| formula | space group | theory | result |
|---|---|---|---|
| FePSe | P21/c | r2SCAN | ratio of bulk to shear moduli (K/G) 1.18; speed of sound (longitudinal) 7.08 km s⁻¹; transverse elastic wave velocity v_t 4.47 km s⁻¹; v_m 4.92 km s⁻¹; Debye characteristic temperature 601 K; κ_L,min 1.5 W/mK |
| CsRu2As2 | I4/mmm | r2SCAN | (ρλ)_max (worst transport axis) 85.2 ×10⁻¹⁶ Ω m² |
| CsVAt3 | P63/mmc | r2SCAN+rVV10 | mean Cs Bader volume 40.9 Å3; mean V Bader volume 13.9 Å3; mean At Bader volume 50.3 Å3 |
| AlGaPd2Mg4 | P-6m2 | r2SCAN | Pd–Al nearest-neighbor distance 2.53 angstrom; Pd–Ga nearest-neighbor distance 2.53 angstrom; Mg–Pd nearest-neighbor distance 2.88 angstrom |